Simulation summary

Within PET-OMat-S (machine-learned potential), Mg1 Pb3 S2 Se1 Te1 (space group I4mm) (remark: doubtful: the cell and its end members may not have kept one structure) is found to have a ΔE$_{mix}$ vs. P4mm Pb$_{4}$S$_{2}$SeTe and P4mm Mg$_{4}$S$_{2}$SeTe of 43.20 meV per atom.